We ran optB88-vdW on SrGa2As2 (P63/mmc) (on the lattice of SrGa2P2) and found that its average DOS within approximately ±0.2 eV of the Fermi level is 0.006 states/eV per atom.
When Ti2ZnN (P63/mmc) (-1% biaxial strain in the (0001) plane) is calculated with BEEF-vdW, the cell volume per atom is 13.2 Å³ per atom.
When SnGe$_6$Se$_3$S$_2$Te$_2$ (Imm2) is calculated with r2SCAN, the maximum first-shell bond length around sulfur is 3.291 Å.
We ran PBEsol+U on NaMnAsO$_4$ (I$\bar{4}$) (spins parallel) and found that its magnetization M is 0.71 μ_B/atom.